transition-state theory on HSE06-D3(BJ)//r2SCAN+rVV10 run on a-Al2O3 with a surface OH coverage of 7.2 per nm², reaction AsH3 → AsH2* + H* (with the H going to the surface's O), 1.11 nm² cell, gas at 10 Pa (remark: r2SCAN+rVV10 missed its lab check on sticking probabilities; a lower path may exist; one patch of a glass that a learned potential made; the slab has a lower form) finished: Arrhenius activation energy for reaction from the adsorbed state (250 °C) = 1.22 eV, log10 of the forward rate constant from the adsorbed state (s⁻¹) at 250 °C = 0.8, decadic logarithm of the reverse reaction rate constant, k in s⁻¹, at 250 °C = 4.9, log10(r_fwd / s⁻¹) per site at 250 °C, reverse reaction neglected = -6.3
transition-state theory on r2SCAN+rVV10 run on amorphous Si3N4 film surface with NH2 and NH site densities of 4.3 and 4.3 nm⁻², respectively, reaction Ru(chd)(CO)3 → Ru(chd)(CO)2* + CO (Ru(chd)(CO)3 = tricarbonyl(1,3-cyclohexadiene)ruthenium), 1.16 nm² cell, gas at 10 Pa (remark: this method missed its lab check on sticking probabilities; its edge-sharing tetrahedra may be unusually reactive; one patch of a glass that a learned potential made; the slab has a lower form) finished: Arrhenius activation energy for reaction from the adsorbed state (250 °C) = 1.61 eV, log₁₀ of the Arrhenius prefactor for the surface reaction starting from the adsorbed state, in s⁻¹, at 250 °C = 13.2, log10 of the forward rate constant from the adsorbed state (s⁻¹) at 250 °C = -2.4, decadic logarithm of the reverse reaction rate constant, k in s⁻¹, at 250 °C = 6.3, log10 γ (γ = reaction probability per collision) at 250 °C = -13.5
transition-state theory on r2SCAN+rVV10 run on amorphous TiO2 with 4.1 OH per nm², reaction C4H10O3P* + H2O → BuPO3H2 + OH* at a full inhibitor layer of butylphosphonic acid (bound by BuPO3H2 + OH* → PC4H10O3* + H2O; 3.4 per nm²), 1.46 nm² cell, gas at 10 Pa (remark: this method missed its lab check on layers' densities and losses; an unconfirmed saddle; one patch of a glass that a learned potential made; the products lie above the transition state; the saddle covers only an earlier part of the step; the saddle covers only part of the step; the top comes before the co-reactant splits; with estimated vibrations) finished: Arrhenius activation energy for reaction from the adsorbed state (250 °C) = 0.77 eV, log₁₀ of the Arrhenius prefactor for the surface reaction starting from the adsorbed state, in s⁻¹, at 250 °C = 14.7, log10 of the forward rate constant from the adsorbed state (s⁻¹) at 250 °C = 7.4, log10 γ (γ = reaction probability per collision) at 250 °C = -14.0
transition-state theory on optB88-vdW//r2SCAN+rVV10 run on bare Cu(111), reaction [C2F3O2]* + HfCp(NMe2)3 → NMe2* + [C2F3O2]Hf(C5H5)(NMe2)2* (HfCp(NMe2)3 = (cyclopentadienyl)tris(dimethylamido)hafnium) at a full inhibitor layer of CF3COOH (bound by CF3COOH → C2O2F3* + ½ H2; 6.1 per nm²), 1.48 nm² cell, gas at 10 Pa (remark: not checked against measurements; a surface atom is drawn up, over an unknown barrier; an unconfirmed saddle; its electronic state is in doubt; the adsorbed precursor is ionized, so this holds only at about one per cell; with estimated vibrations) finished: Arrhenius activation energy for reaction from the adsorbed state (250 °C) = 1.80 eV, log10 of the forward rate constant from the adsorbed state (s⁻¹) at 250 °C = -4.6, log10(r_fwd / s⁻¹) per site at 250 °C, reverse reaction neglected = -7.7
transition-state theory on optB88-vdW//r2SCAN+rVV10 run on a-SiO2 with a surface OH coverage of 4.1 per nm², reaction [C4H9O3P]H* + HfCp2Me2 → [C4H9O3P]Hf(C5H5)2Me* + CH4 (HfCp2Me2 = bis(cyclopentadienyl)dimethylhafnium) at a full inhibitor layer of butylphosphonic acid (bound by BuPO3H2 + OH* → PC4H10O3* + H2O; 3.4 per nm²), less one molecule per cell,, 1.45 nm² cell, gas at 10 Pa (remark: not checked against measurements; one patch of a glass that a learned potential made; the slab has a lower form; with estimated vibrations) finished: Arrhenius activation energy for reaction from the adsorbed state (250 °C) = 0.60 eV, log10 of the forward rate constant from the adsorbed state (s⁻¹) at 250 °C = 5.9, decadic logarithm of the reverse reaction rate constant, k in s⁻¹, at 250 °C = -16.5, E_a for desorption of the gaseous product (Arrhenius, 250 °C) = 0.29 eV, log10(k_des/s⁻¹) of the gaseous product at 250 °C = 9.7, log10 γ (γ = reaction probability per collision) at 250 °C = -2.0
transition-state theory on optB88-vdW//r2SCAN+rVV10 run on bare Ru(0001) slab, reaction Hf(MeCp)2Me(OMe) → C14H19HfO* + H* (by C-H scission; Hf(MeCp)2Me(OMe) = methoxo(methyl)bis(methylcyclopentadienyl)hafnium) at a full inhibitor layer of ethanol (bound by EtOH → C2H5O* + ½ H2; 5.7 per nm²), 1.57 nm² cell, gas at 10 Pa (remark: not checked against measurements; an unconfirmed saddle; with estimated vibrations) finished: Arrhenius activation energy for reaction from the adsorbed state (250 °C) = 1.60 eV, log10 of the forward rate constant from the adsorbed state (s⁻¹) at 250 °C = -4.9, decadic logarithm of the reverse reaction rate constant, k in s⁻¹, at 250 °C = 9.5, log10 γ (γ = reaction probability per collision) at 250 °C = -16.7
transition-state theory on optB88-vdW//r2SCAN+rVV10 run on bare Mo(110), reaction Ru(tmm)(CO)3 → C7H5O3Ru* + H* (by C-H scission; Ru(tmm)(CO)3 = tricarbonyl(trimethylenemethane)ruthenium) at a full inhibitor layer of trimethoxy(propyl)silane (bound by Si(nPr)(OMe)3 → SiC5H13O2* + CH2O* + ½ H2; 2.0 per nm²), 1.54 nm² cell, gas at 10 Pa (remark: not checked against measurements; an unconfirmed saddle; with estimated vibrations) finished: Arrhenius activation energy for reaction from the adsorbed state (250 °C) = 0.84 eV, log10 of the forward rate constant from the adsorbed state (s⁻¹) at 250 °C = 2.5, decadic logarithm of the reverse reaction rate constant, k in s⁻¹, at 250 °C = 6.7, log10 γ (γ = reaction probability per collision) at 250 °C = -8.0
transition-state theory on optB88-vdW//r2SCAN+rVV10 run on bare TiN(100), reaction PhSH → SPh* + H* (by S-H scission, on the surface's metal atoms; PhSH = benzenethiol), 1.16 nm² cell, gas at 10 Pa (remark: r2SCAN+rVV10 missed its lab check on sticking probabilities; a structure isn't fully relaxed; with estimated vibrations) finished: Arrhenius activation energy for reaction from the adsorbed state (250 °C) = 0.27 eV, log10 of the forward rate constant from the adsorbed state (s⁻¹) at 250 °C = 10.0, decadic logarithm of the reverse reaction rate constant, k in s⁻¹, at 250 °C = 3.6, log10 γ (γ = reaction probability per collision) at 250 °C = 0.0
transition-state theory on optB88-vdW//r2SCAN+rVV10 run on bare W(110), reaction [C6H4N3]H* + HfCp(NMe2)3 → [C6H4N3]Hf(C5H5)(NMe2)2* + HNMe2 (HfCp(NMe2)3 = (cyclopentadienyl)tris(dimethylamido)hafnium) at a full inhibitor layer of benzotriazole (bound by benzotriazole → C6H5N3*; 2.0 per nm²), 1.48 nm² cell, gas at 10 Pa (remark: not checked against measurements; a spectator ligand has slipped on or left its metal; from a constrained structure, not a true saddle; with estimated vibrations) finished: Arrhenius activation energy for reaction from the adsorbed state (250 °C) = 1.13 eV, log10 of the forward rate constant from the adsorbed state (s⁻¹) at 250 °C = -2.7, log10 γ (γ = reaction probability per collision) at 250 °C = -10.0
transition-state theory on HSE06-D3(BJ)//r2SCAN+rVV10 run on amorphous HfO2 with 6.7 OH per nm², reaction O-H* + Ru(EtCp)2 → O-Ru(EtCp)* + EtCpH (Ru(EtCp)2 = bis(ethylcyclopentadienyl)ruthenium) at a full inhibitor layer of acetylacetone (enol) (bound by Hacac + OH* → C5H7O2* + H2O; 3.3 per nm²), less one molecule per cell,, 1.19 nm² cell, gas at 10 Pa (remark: not checked against measurements; a higher saddle may lie on the way; crowded by its periodic images; from a constrained structure, not a true saddle; one patch of a glass that a learned potential made; with estimated vibrations) finished: Arrhenius activation energy for reaction from the adsorbed state (250 °C) = 3.33 eV, log10 of the forward rate constant from the adsorbed state (s⁻¹) at 250 °C = -19.6